1T-PtSe2-monolayer-supported Mg5 cluster, most stable three-dimensional or standing geometry; r²SCAN+rVV10; r_min(Mg-Mg) within the cluster 2.87 Å; closest contact with a surface Se atom 2.53 Å; net Hirshfeld spin moment of the cluster 0.0 μ_B; adhesion energy relative to the free cluster frozen in its supported geometry (positive = bound) 4.48 eV
6-atom magnesium cluster on the (0001) surface of ruthenium, most stable three-dimensional or standing geometry; r²SCAN+rVV10 (remark: the program warned about an electronic state); r_min(Mg-Mg) within the cluster 2.95 Å; closest contact with a surface Ru atom 2.61 Å; Bader charge transfer from the cluster to the support (positive when the cluster loses electrons) 5.00 e; net Hirshfeld spin moment of the cluster 0.0 μ_B; adhesion energy relative to the free cluster frozen in its supported geometry (positive = bound) 11.93 eV